According to SevenNet-l3i5 (machine-learned potential), Sn$_2$Ge$_3$STe$_4$ (C2/m, monoclinic) has a formation energy from the elements of -0.16 eV/atom.

According to SOGGA11, NbTi2Si2C5 (P3m1) has a formation energy from the elements of -0.19 eV/atom.